Computed values

Task: estimate the r2SCAN+rVV10, harmonic result for CuAuAl2Te4 in I-42m (element: Cu).
Answer: lowest Γ-point optical phonon frequency (r2SCAN, negative if imaginary) 36 cm^-1, highest optical phonon frequency at the Gamma point calculated with r2SCAN without LO/TO splitting 340 cm^-1, minimum r2SCAN phonon frequency at cell-doubling zone-boundary points (negative if imaginary) 22 cm^-1, wavenumber of the largest imaginary mode at the r²SCAN level (written as negative, 0 if absent) 0 cm^-1, ω_max (r2SCAN) 354 cm^-1 and first moment of the normalized r2SCAN phonon density of states 150 cm^-1

Q: What does r2SCAN+rVV10, harmonic give for AgScS2 in P-3m1 (element: Ag)?
A: The lowest Γ-point optical phonon frequency (r2SCAN, negative if imaginary) is 49 cm^-1, the highest optical phonon frequency at the Gamma point calculated with r2SCAN without LO/TO splitting is 326 cm^-1, the minimum r2SCAN phonon frequency at cell-doubling zone-boundary points (negative if imaginary) is 33 cm^-1, the wavenumber of the largest imaginary mode at the r²SCAN level (written as negative, 0 if absent) is 0 cm^-1, the ω_max (r2SCAN) is 383 cm^-1 and the first moment of the normalized r2SCAN phonon density of states is 184 cm^-1.

Task: estimate the r2SCAN, harmonic result for ScSbO4 in I-4m2.
Answer: lowest Γ-point optical phonon frequency (r2SCAN, negative if imaginary) 179 cm^-1, highest optical phonon frequency at the Gamma point calculated with r2SCAN without LO/TO splitting 743 cm^-1, minimum r2SCAN phonon frequency at cell-doubling zone-boundary points (negative if imaginary) 63 cm^-1, wavenumber of the largest imaginary mode at the r²SCAN level (written as negative, 0 if absent) 0 cm^-1, ω_max (r2SCAN) 811 cm^-1 and first moment of the normalized r2SCAN phonon density of states 396 cm^-1

Q: What does r2SCAN, harmonic give for WB in P-6m2?
A: The lowest Γ-point optical phonon frequency (r2SCAN, negative if imaginary) is 406 cm^-1, the highest optical phonon frequency at the Gamma point calculated with r2SCAN without LO/TO splitting is 609 cm^-1, the minimum r2SCAN phonon frequency at cell-doubling zone-boundary points (negative if imaginary) is 100 cm^-1, the wavenumber of the largest imaginary mode at the r²SCAN level (written as negative, 0 if absent) is -31 cm^-1 and the ω_max (r2SCAN) is 710 cm^-1.

Task: estimate the r2SCAN, harmonic result for Hf4N5 in I4/m.
Answer: lowest Γ-point optical phonon frequency (r2SCAN, negative if imaginary) 75 cm^-1, highest optical phonon frequency at the Gamma point calculated with r2SCAN without LO/TO splitting 602 cm^-1, minimum r2SCAN phonon frequency at cell-doubling zone-boundary points (negative if imaginary) 52 cm^-1, wavenumber of the largest imaginary mode at the r²SCAN level (written as negative, 0 if absent) 0 cm^-1, ω_max (r2SCAN) 674 cm^-1 and first moment of the normalized r2SCAN phonon density of states 342 cm^-1

Q: What does r2SCAN, harmonic give for La3Se4 in I-43d?
A: The lowest Γ-point optical phonon frequency (r2SCAN, negative if imaginary) is 53 cm^-1, the highest optical phonon frequency at the Gamma point calculated with r2SCAN without LO/TO splitting is 166 cm^-1, the minimum r2SCAN phonon frequency at cell-doubling zone-boundary points (negative if imaginary) is 44 cm^-1, the wavenumber of the largest imaginary mode at the r²SCAN level (written as negative, 0 if absent) is 0 cm^-1, the ω_max (r2SCAN) is 166 cm^-1 and the first moment of the normalized r2SCAN phonon density of states is 110 cm^-1.

Task: estimate the r2SCAN, harmonic result for DyHgGa in P63mc.
Answer: lowest Γ-point optical phonon frequency (r2SCAN, negative if imaginary) 74 cm^-1, highest optical phonon frequency at the Gamma point calculated with r2SCAN without LO/TO splitting 181 cm^-1, minimum r2SCAN phonon frequency at cell-doubling zone-boundary points (negative if imaginary) 47 cm^-1, wavenumber of the largest imaginary mode at the r²SCAN level (written as negative, 0 if absent) 0 cm^-1, ω_max (r2SCAN) 189 cm^-1 and first moment of the normalized r2SCAN phonon density of states 110 cm^-1

Task: estimate the r2SCAN, harmonic result for Mo3C2 in C2/m.
Answer: lowest Γ-point optical phonon frequency (r2SCAN, negative if imaginary) 96 cm^-1, highest optical phonon frequency at the Gamma point calculated with r2SCAN without LO/TO splitting 718 cm^-1, minimum r2SCAN phonon frequency at cell-doubling zone-boundary points (negative if imaginary) 94 cm^-1, wavenumber of the largest imaginary mode at the r²SCAN level (written as negative, 0 if absent) 0 cm^-1, ω_max (r2SCAN) 727 cm^-1 and first moment of the normalized r2SCAN phonon density of states 341 cm^-1

Q: What does r2SCAN, harmonic give for MgSi12C12 in P-6m2?
A: The lowest Γ-point optical phonon frequency (r2SCAN, negative if imaginary) is 26 cm^-1, the highest optical phonon frequency at the Gamma point calculated with r2SCAN without LO/TO splitting is 968 cm^-1, the minimum r2SCAN phonon frequency at cell-doubling zone-boundary points (negative if imaginary) is -22 cm^-1, the wavenumber of the largest imaginary mode at the r²SCAN level (written as negative, 0 if absent) is -22 cm^-1 and the ω_max (r2SCAN) is 968 cm^-1.

Task: estimate the harmonic phonons (r2SCAN, with PBEsol+U's Born charges) result for RaTcO3 in Pm-3m.
Answer: lowest Γ-point optical phonon frequency (r2SCAN, negative if imaginary) 144 cm^-1, highest optical phonon frequency at the Gamma point calculated with r2SCAN without LO/TO splitting 426 cm^-1, minimum r2SCAN phonon frequency at cell-doubling zone-boundary points (negative if imaginary) 87 cm^-1, wavenumber of the largest imaginary mode at the r²SCAN level (written as negative, 0 if absent) 0 cm^-1, ω_max (r2SCAN) 687 cm^-1 and first moment of the normalized r2SCAN phonon density of states 302 cm^-1

Task: estimate the r2SCAN, harmonic result for Ca3Fe2O7 in P21.
Answer: lowest Γ-point optical phonon frequency (r2SCAN, negative if imaginary) 97 cm^-1, highest optical phonon frequency at the Gamma point calculated with r2SCAN without LO/TO splitting 609 cm^-1, minimum r2SCAN phonon frequency at cell-doubling zone-boundary points (negative if imaginary) 57 cm^-1, wavenumber of the largest imaginary mode at the r²SCAN level (written as negative, 0 if absent) 0 cm^-1, ω_max (r2SCAN) 617 cm^-1 and first moment of the normalized r2SCAN phonon density of states 314 cm^-1